Computed values

crystal	space group	case	method	remark	result
α-quartz SiO2	P3221	Ga on Si's site next to interstitial Cu, charge +1, spin 1/2, about C1 symmetry, nucleus: O with 2 Si at 1.68 Å and 1 Cu at 1.93 Å, 1.93 Å from the atom with the most spin	HSE06	-	PAW-sphere p spin population of the atom 0.027 electrons
parallel-plate capacitor of wurtzite-type Al0.86B0.14N(0001) with both Al(111) plates grounded	-	8-cation-layer monodomain film, minority cations ordered in zigzag chains, sharp interfaces, fcc Al electrodes strained to the film lattice, layer index increasing in the direction of the polarization	r2SCAN+rVV10	not checked against measurements; the electrode is strained by up to 5.2%; an electrode reconstructed	plane-resolved DOS at E = EF in cation plane no. 7 0.0037 per eV per cation; plane-resolved DOS at E = EF in cation plane no. 8 0.028 per eV per cation
breakdown of Ru(PF3)3 already adsorbed on Al/Ru-terminated RuAl(110) into Ru(PF3)2* and PF3*	-	-	optB88-vdW//rev-vdW-DF2	this method puts whole depositions too far uphill; a pose with a barely broken bond is lower	ΔE_rxn (species adsorbed separately) -0.58 eV
amorphous oxide with a metal composition of In:Ga:Zn = 2:1:1	-	O atom (bonded to 1 In and 3 Zn; 3.26 Å from the defect) at interstitial H (charge -1; as a hydroxyl; nearest metals Ga at 2.2 Å, Zn at 2.3 Å, In at 2.4 Å, In at 3.0 Å and In at 3.0 Å)	HSE06 on r2SCAN geometries	such values missed their lab check; a learned potential made the glass; it may ionize in a larger cell; metals trap two of the electrons, and in HSE06 such forms are almost never as stable as charge +1	C_Q (e²qQ/h) of ¹⁷O 1.70 MHz
amorphous GaZnO_x (Ga/Zn = 1/2)	-	Ga atom (bonded to 4 O at 1.81 to 1.87 Å) (the higher in coupling of 2 such), pristine structure from quench run 5	r2SCAN	such values missed their lab check; a learned potential made the glass	⁷¹Ga C_Q 13.4 MHz; EFG asymmetry parameter η 0.45
interstitial O near the interface of amorphous HfO2 on amorphous Al2O3	-	0.9 Å into the amorphous Al2O3 from interface 2, bonded to 2 O at charge +2, bonded to 2 Al + 2 Hf at charge -2	r2SCAN	one site in one model; a metastable level in HSE06; the glass itself may hold the carrier; includes a wider rearrangement of the stack; the defect moves or rebonds away from this site; not converged with the cell's size; the same calculation in HSE06 missed its lab check	trap energy ET − EV for the 0/-1 transition, with respect to the a-HfO2 valence band 0.90 eV; trap energy ET − EV for the -1/-2 transition, with respect to the a-HfO2 valence band 0.78 eV
gaseous TiH2Cl2	-	-	ωB97X-D3(BJ)	-	total dipole moment 0.38 D
fluorinated wurtzite ZnO(0001), with 5.6 bridging F per nm²	-	recoil ejection of O from the surface, primary knock-on atom O, 1.69 Å deeper than the outermost atom, 4 O–Zn bonds to the slab, directed along the normal toward vacuum, 1.08 nm² cell, 0 K	r2SCAN molecular dynamics	not checked against measurements	residual outward Ek of escaped O (est., E_recoil = 8.959 eV) 0.24 eV; residual outward Ek of escaped O (est., E_recoil = 10.05 eV) 1.68 eV